DFT-r2SCAN run on Y2PdPb6 (space group Fm-3m) finished: ρ = 9.76 g/cm³, E_hull (compound itself excluded from the hull) = 239 meV/atom, cohesive energy (E_coh) = 3.45 eV/atom, DOS(EF) = 0.65 per eV per atom
DFT-r2SCAN run on Cu4AgAu3 (space group I4/mmm), (100) surface finished: work function = 4.6 eV
r2SCAN+U run on CoZr4(AsO4)6 (space group R-3) finished: shear elastic modulus = 35 GPa, Young's modulus (Y) = 93 GPa
r2SCAN+rVV10 run on CsCdZn3Ga3Al2Te3Se9(110) surface (space group P1) finished: E_surf = 0.6 J m⁻²
DFT-HSE06 run on Na2Ti6O13 (space group C2/m) finished: computed smallest direct gap = 4.70 eV, ρ = 3.53 g/cm³, E_hull (compound itself excluded from the hull) = -8 meV/atom [observed: band gap 3.5 eV (powder)]
DFT-r2SCAN run on Rb3MnRh2Sn4O14 (space group P-1) finished: Wulff-shape surface energy Σγ_hkl A_hkl/ΣA_hkl = 0.60 J m⁻², largest {hkl} Wulff area fraction = 54 %, ECS flatness = 2.53, degree of elongation of the equilibrium particle shape = 1.12, formation energy at a particle size of 5 nm = -1.594 eV/atom
DFT-r2SCAN run on Zr10ON10 (space group P1) finished: shear elastic modulus = 144 GPa, Young's modulus (Y) = 357 GPa
DFT-r2SCAN run on Hf4TaC4N (space group C2/m) finished: mean atomic volume = 12 Å³ per atom